Within binary-encounter-Bethe (BEB) theory on G0W0 levels//ωB97X-D3(BJ), gaseous InH3(NCMe) (name: (acetonitrile)trihydridoindium) (remark: this method missed its lab check) is found to have a peak total electron-impact ionization cross section of 12.2 Å².

gaseous W(NH2)3 (name: triamidotungsten) was studied in binary-encounter-Bethe (BEB) theory on G0W0 levels//ωB97X-D3(BJ) (remark: not checked against measurements), where its peak total electron-impact ionization cross section equals 15.9 Å² and its electron energy at the peak of the ionization cross section equals 69 eV.

gaseous W(iPr)Cl5 (name: pentachloro(isopropyl)tungsten) was studied in binary-encounter-Bethe (BEB) theory on G0W0 levels//ωB97X-D3(BJ) (remark: not checked against measurements), where its peak total electron-impact ionization cross section equals 31.5 Å² and its electron energy at the peak of the ionization cross section equals 69 eV.

gaseous NbCl4(NHtBu) (name: (tert-butylamido)tetrachloroniobium) was studied in binary-encounter-Bethe (BEB) theory on Hartree-Fock orbitals with an ωB97M-V threshold (remark: not checked against measurements), where its peak total electron-impact ionization cross section equals 27.6 Å² and its electron energy at the peak of the ionization cross section equals 75 eV.

Within binary-encounter-Bethe (BEB) theory on G0W0 levels//ωB97X-D3(BJ), gaseous Hf(vinyl)Cl3 (name: trichloro(vinyl)hafnium) (remark: not checked against measurements) is found to have a peak total electron-impact ionization cross section of 19.3 Å² and an electron energy at the peak of the ionization cross section of 70 eV.

gaseous AlH2(OH2) (name: aquadihydridoaluminium) was studied in binary-encounter-Bethe (BEB) theory on Hartree-Fock orbitals with an ωB97M-V threshold (remark: this method missed its lab check), where its peak total electron-impact ionization cross section equals 7.07 Å².

gaseous MoOBr3 (name: tribromooxomolybdenum) was studied in binary-encounter-Bethe (BEB) theory on G0W0 levels//ωB97X-D3(BJ) (remark: not checked against measurements), where its peak total electron-impact ionization cross section equals 18.4 Å² and its electron energy at the peak of the ionization cross section equals 67 eV.

Within binary-encounter-Bethe (BEB) theory on Hartree-Fock orbitals with an ωB97M-V threshold, gaseous SiMeI (name: iodo(methyl)silicon) (remark: this method missed its lab check) is found to have a peak total electron-impact ionization cross section of 12.0 Å².

Within binary-encounter-Bethe (BEB) theory on G0W0 levels//ωB97X-D3(BJ), gaseous Ru(CO)4(NCMe) (name: (acetonitrile)tetracarbonylruthenium) (remark: not checked against measurements) is found to have a peak total electron-impact ionization cross section of 25.4 Å² and an electron energy at the peak of the ionization cross section of 84 eV.

gaseous Te(NCO)2 (name: bis(isocyanato)tellurium) was studied in binary-encounter-Bethe (BEB) theory on Hartree-Fock orbitals with an ωB97M-V threshold (remark: this method missed its lab check), where its peak total electron-impact ionization cross section equals 12.0 Å².

Within binary-encounter-Bethe (BEB) theory on Hartree-Fock orbitals with an ωB97M-V threshold, gaseous Sn(NEtMe)3 (name: tris(ethylmethylamido)tin) (remark: this method missed its lab check) is found to have a peak total electron-impact ionization cross section of 34.7 Å².

Within binary-encounter-Bethe (BEB) theory on G0W0 levels//ωB97X-D3(BJ), gaseous BeS (name: beryllium monosulfide) (remark: this method missed its lab check) is found to have a peak total electron-impact ionization cross section of 7.52 Å².

Within binary-encounter-Bethe (BEB) theory on G0W0 levels//ωB97X-D3(BJ), gaseous Rh(thd)(CO) (name: carbonyl(2,2,6,6-tetramethyl-3,5-heptanedionato)rhodium) (remark: not checked against measurements) is found to have a peak total electron-impact ionization cross section of 43.5 Å² and an electron energy at the peak of the ionization cross section of 76 eV.

gaseous InMe2Et (name: ethyldimethylindium) was studied in binary-encounter-Bethe (BEB) theory on Hartree-Fock orbitals with an ωB97M-V threshold (remark: this method missed its lab check), where its peak total electron-impact ionization cross section equals 16.0 Å².

gaseous BEtCl (name: chloro(ethyl)boron) was studied in binary-encounter-Bethe (BEB) theory on Hartree-Fock orbitals with an ωB97M-V threshold (remark: this method missed its lab check), where its peak total electron-impact ionization cross section equals 10.5 Å².

Within binary-encounter-Bethe (BEB) theory on G0W0 levels//ωB97X-D3(BJ), gaseous Ti(GeH3)(NMe2)3 (name: tris(dimethylamido)(germyl)titanium) (remark: not checked against measurements) is found to have a peak total electron-impact ionization cross section of 35.7 Å² and an electron energy at the peak of the ionization cross section of 70 eV.